Simulation summary

r2SCAN meta-GGA predicts that the (01-12) surface of RhF3 (space group R-3c) (ending in half a plane of F over F and Rh) has a surface energy of 1.05 J m⁻².

r2SCAN meta-GGA predicts that MgO₃₂Si₁₆(0 0 1) (space group P2/m, no. 10) (top layer 2 O, then Si₂O, Si₂O and 2 O) has a surface energy of 0.71 J m⁻².

r²SCAN+rVV10 gives Cl₄CrCs₂(0 0 1) (space group I4/mmm, no. 139) (top layer CsCl, then CrCl₂) a surface energy of 0.14 J m⁻².

r²SCAN+rVV10 predicts that monoclinic Te₂V(2 0 1̄) (top layer 2 Te, then Te) has a surface energy of 0.23 J m⁻².

r2SCAN meta-GGA predicts that GeRhTm(1 0 0) (space group Pnma, no. 62) (top layer a half layer of Tm, then Rh) has a surface energy of 1.72 J m⁻².

r²SCAN+rVV10 predicts that GeK₄P₄S₁₂(1 1 1̄) (space group C2/c, no. 15) (top layer S, then a half layer of K, S, S and K) has a surface energy of 0.21 J m⁻².

r²SCAN+U predicts that Cs₂F₆KTi(1 0 1) (space group Immm, no. 71) (top layer a half layer of K, then Cs) (remark: The ionisation energy lies outside the usual range, so it may be wrong) has a surface energy of 0.36 J m⁻².

r²SCAN+rVV10 predicts that δ-GeS₂(1 0 1) (top layer S, then S and Ge) has a surface energy of 0.64 J m⁻².

r2SCAN meta-GGA predicts that Ga₂La₆Ni(101̄0) (space group P6̄2m, no. 189) (top layer a half layer of La₂Ni, then La) has a surface energy of 0.88 J m⁻².

r2SCAN meta-GGA gives the (010) surface of Ba2NbN3 (space group C2/c) (ending in 2 Ba over 2 N, 2 Ba and 2 N) a surface energy of 0.53 J m⁻².

r2SCAN meta-GGA predicts that As₄Cu₂Mg₂Sr₃(0001) (space group P3̄m1, no. 164) (top layer Mg, then As) has a surface energy of 0.71 J m⁻².

r²SCAN+U gives the (100) surface of Ba2CaCoV2F14 (space group C2/c) (ending in half a plane of F over Ba) a surface energy of 0.54 J m⁻².